## AgCuCo2 in No. 156
PBE results
energy of formation: 0.21 eV/atom

## B2 SiRu
PBE results
energy of formation: -0.63 eV/atom
experiment: SiRu (phase not stated): formation enthalpy -67 kJ/mol (298 K)

## WS2 in Pnma
PBEsol results
energy of formation: -0.37 eV/atom
experiment: WS2 (P63/mmc): formation enthalpy -62 kcal/mol (298 K)

## VTi6SiC4 in No. 187
rSCAN results
remark: doubtful: it includes the strain energy of another functional's geometry
energy of formation: -0.80 eV/atom

## Mo2Hf2C3N in No. 160
LAK results
remark: doubtful: it includes the strain energy of another functional's geometry
energy of formation: -0.62 eV/atom

## Al8Cu2PtAg in No. 21
PBE results
energy of formation: -0.25 eV/atom

## CoCe2O4 in No. 139
PBE results
energy of formation: -2.56 eV/atom

## Re3Al in No. 225
PBEsol results
energy of formation: 0.01 eV/atom